Simulation summary

AgPd2Zn (Fm-3m), at 16 GPa by WC → lowest Γ-point phonon frequency excluding acoustic modes (imaginary reported as negative) 170.6 cm-1
InTe (Fm-3m), under uniaxial strain of -3% in the [111] direction by BLYP → lowest Γ-point phonon frequency excluding acoustic modes (imaginary reported as negative) 53.10 cm-1
Fe2Gd2Mn (Immm) by MACE-MPA-0 (machine-learned potential) (remark: doubtful: it relaxed to a cell whose proportions differ from the given one's by over 8%) → lowest Γ-point phonon frequency excluding acoustic modes (imaginary reported as negative) 75.50 cm-1
ordered GaP0.5As0.5 (P3m1), shear strain of +3.38% between the [11-20] and [1-100] directions by DFT-r2SCAN → lowest Γ-point phonon frequency excluding acoustic modes (imaginary reported as negative) 42.56 cm-1
InLiTe2 (P-3m1), at 6 GPa by MACE-MPA-0 (machine-learned potential) → lowest Γ-point phonon frequency excluding acoustic modes (imaginary reported as negative) 93.70 cm-1
Ag2CdGeS2Se2 (Fmm2) by SevenNet-l3i5 (machine-learned potential) → lowest Γ-point phonon frequency excluding acoustic modes (imaginary reported as negative) 29.43 cm-1
As2CaCs2Mg (P-4m2) by PET-OMat-S (machine-learned potential) → lowest Γ-point phonon frequency excluding acoustic modes (imaginary reported as negative) 48.92 cm-1
NaAgLiSb (P63mc), +0.5% biaxial strain in the (0001) plane by DFT-r2SCAN → lowest Γ-point phonon frequency excluding acoustic modes (imaginary reported as negative) 30.22 cm-1
NiTi (P21/m), +2% uniaxial strain along [100], other dimensions held by DFT-PBEsol → lowest Γ-point phonon frequency excluding acoustic modes (imaginary reported as negative) 152.4 cm-1
GeTe (P3m1) by r²SCAN+rVV10 → lowest Γ-point phonon frequency excluding acoustic modes (imaginary reported as negative) 165.6 cm-1
L12 Rh3Ti, under uniaxial strain of -3% in the [111] direction by DFT-r2SCAN → lowest Γ-point phonon frequency excluding acoustic modes (imaginary reported as negative) 161.2 cm-1
CuS3ScSn (P21/m), cell parameters taken from YCuSnS3 by DFT-PBEsol → lowest Γ-point phonon frequency excluding acoustic modes (imaginary reported as negative) 46.94 cm-1
C3Ge2Si4Ta (Cm) by PET-OMAD-S (machine-learned potential) → lowest Γ-point phonon frequency excluding acoustic modes (imaginary reported as negative) -159.8 cm-1
AlCuRu2 (Pmmm) by DFT-PBEsol → lowest Γ-point phonon frequency excluding acoustic modes (imaginary reported as negative) 158.5 cm-1
Na2PtO2 (P-3m1) by vdW-DF → lowest Γ-point phonon frequency excluding acoustic modes (imaginary reported as negative) 135.8 cm-1
Cd3O5Sr2 (Cmmm) by DFT-r2SCAN → lowest Γ-point phonon frequency excluding acoustic modes (imaginary reported as negative) -176.7 cm-1